Calculated properties

bilayer with MoSeTe on top of MoSSe by r2SCAN+rVV10 -> areal binding energy 17.6 meV/Å², interlayer distance 3.77 angstrom, interfacial dipole -0.0752 eV
film of In(101) on PbWO4(101) by r2SCAN+rVV10 (remark: this method failed a lab check: a work of adhesion's change between two substrates) -> work of separation (WoS) 0.420 J/m², work of adhesion (capped at twice the metal surface energy) 0.423 J/m², equilibrium wetting angle θ_eq 100 deg
Pt3Ti on amorphous ZrO2 by r2SCAN with HSE06 band edges (remark: a learned potential made the glass; doubtful) -> hole Schottky barrier 3.25 eV
cubic LaMg2(111)/cubic LaTe(100) stack by r2SCAN+rVV10 -> work of interfacial separation 1.08 J/m², shortest interfacial contact distance 3.11 angstrom, contact potential across the interface 0.385 eV
film of In(101) on Hf-terminated SrHfO3(010) by r2SCAN+rVV10 -> interfacial distance 2.58 angstrom
cubic AlAs(111)B/rhombohedral Bi2Se3(0001) stack, lattice match 2 by r2SCAN+rVV10 -> work of interfacial separation 0.269 J/m², shortest interfacial contact distance 3.61 angstrom, interfacial dipole -0.00221 eV
face-centered cubic Pt(100)/tetragonal Cu2CdSiTe4(001) stack by r2SCAN+rVV10 -> shortest interfacial contact distance 2.57 angstrom, interfacial dipole 1.03 eV
cubic GaP(110) on top of cubic ZnAl2O4(110) by r2SCAN+rVV10 with HSE06 band edges -> ΔE_v (film relative to the substrate) 2.99 eV, ΔE_c (film relative to the substrate) -0.835 eV
WSTe on WSSe by r2SCAN+rVV10 with HSE06 band edges (remark: this method failed a lab check: barrier for holes) -> ΔE_v (bottom layer relative to the top layer) -0.576 eV
cubic RbBr(100)/cubic Si(111) stack, lattice match 2 by r2SCAN+rVV10 -> shortest interfacial contact distance 2.44 angstrom
cubic ZrN(100)/NaCl-type TbAs(100) stack by r2SCAN+rVV10 -> work of interfacial separation 1.17 J/m², shortest interfacial contact distance 2.83 angstrom, contact potential across the interface -1.80 eV
tetragonal Ga2AsP(001) [zincblende (100)]/cubic C(100) stack by r2SCAN+rVV10 -> shortest interfacial contact distance 1.90 angstrom
interface of CdTe with CdSe0.1875Te0.8125 on a (110) CdTe substrate by HSE06+SOC -> ΔE_c (second layer relative to the first layer) -0.236 eV, ΔE_v (first layer relative to the second layer) 0.0613 eV, calculated energy gap of the first layer 1.27 eV, calculated energy gap of the second layer 1.09 eV
Pcca BiGaO3(001) on R-3c Al2O3(11-23), fit 2 by r2SCAN+rVV10 -> work of interfacial separation 1.56 J/m², shortest interfacial contact distance 1.74 angstrom, interfacial dipole 0.803 eV
bilayer with Bi2Te3 on top of SiH by r2SCAN+rVV10 -> areal binding energy 8.32 meV/Å², interlayer distance 2.86 angstrom, interfacial dipole 0.0231 eV
cubic SrTiO3(110) on top of orthorhombic Au2O3(010) by r2SCAN+rVV10 with HSE06 band edges -> ΔE_v (film relative to the substrate) -0.536 eV, ΔE_c (film relative to the substrate) 0.299 eV